PBE+D3(BJ) predicts that germanium replacing arsenic (GeAs) (site 1 of 4) in monoclinic Ga3As2Bi (Cm, No. 8) (25% Ge) has a calculated HOMO-LUMO gap of 0.000 eV.

DFT (LDA) gives trigonal In2Ga6Te2SbSe5 (P3m1, No. 156) (middle pair) a calculated HOMO-LUMO gap of 0.000 eV.

hybrid DFT (HSE06) gives a neutral phosphorus vacancy (VP) (site 1 of 2) in trigonal Ga2NP (P3m1, No. 156) (32-atom cell) a calculated HOMO-LUMO gap of 0.000 eV and a largest single-site spin moment (m_max) of 0.106 μB.

HSE06@PBE gives fluorine replacing oxygen (FO) (2-fold site) in hexagonal Al2H3P3O9 (P63/m, No. 176) (1 in 18) a calculated HOMO-LUMO gap of 2.887 eV, a net spin magnetization integrated over the cell of 1 μB and a largest single-site spin moment (m_max) of 0.256 μB.

LAK predicts that gallium replacing germanium (GaGe) (site 1 of 3) in monoclinic ordered GeS0.25Te0.75 (Cm, No. 8) (12.5% Ga) has a calculated HOMO-LUMO gap of 0.000 eV.

PBE+D3(BJ) gives a neutral S-on-W antisite (site 4 of 4) in W4SSe7 (P3m1) (36-atom cell) (remark: doubtful: the moment doesn't fit the electron count, so bands are partly filled on this k-mesh) a calculated HOMO-LUMO gap of 0.000 eV.

GFN1-xTB (tight binding) gives a neutral selenium-on-titanium antisite defect (SeTi) in a sheet of titanium diselenide (TiSe2) (36-atom cell) a calculated HOMO-LUMO gap of 0.000 eV.

PBE0 gives sulfur replacing chlorine (SCl) in rhombohedral Ba2PCl (R-3m, No. 166) (1 in 7) a calculated HOMO-LUMO gap of 1.671 eV, a net spin magnetization integrated over the cell of 1 μB and a largest single-site spin moment (m_max) of 0.102 μB.

LDA (VWN) predicts that zinc-blende gallium antimonide (F-43m, No. 216) has a calculated HOMO-LUMO gap of 0.000 eV.

DFT (PBEsol) gives boron replacing silicon (BSi) in rhombohedral BeSiP2 (R3m, No. 160) (14.3% B) a calculated HOMO-LUMO gap of 0.000 eV.

PBE0@PBE gives nitrogen replacing oxygen (NO) (site 2 of 3) in monoclinic Cs2Al2As2O7 (C2, No. 5) (1 in 14) a calculated HOMO-LUMO gap of 3.303 eV, a net spin magnetization integrated over the cell of 1 μB and a largest single-site spin moment (m_max) of 0.279 μB.

DFT (PBE) gives Bi substituting for Ru in ZrRuO4 (Cmmm) (1 in 4) (remark: doubtful: the moment doesn't fit the electron count, so bands are partly filled on this k-mesh) a calculated HOMO-LUMO gap of 0.000 eV.

DFT (PBEsol) predicts that germanium replacing phosphorus (GeP) (next to 4 Nb and 2 Ta) in orthorhombic ordered Ta0.5Nb0.5P (Imm2, No. 44) (1 in 18) has a calculated HOMO-LUMO gap of 0.000 eV.

revTPSS predicts that iron replacing platinum (FePt) in orthorhombic SnPtSe4 (Imma, No. 74) (1 in 4) has a calculated HOMO-LUMO gap of 0.082 eV.

optB88-vdW predicts that tin replacing phosphorus (SnP) in orthorhombic TlAlPAs (Pmm2, No. 25) (1 in 8) has a calculated HOMO-LUMO gap of 0.000 eV.

DFT (PBEsol) predicts that a neutral tellurium vacancy (VTe) in cubic nickel ditelluride (NiTe2) (Pa-3, No. 205) (24-atom cell) has a calculated HOMO-LUMO gap of 0.000 eV.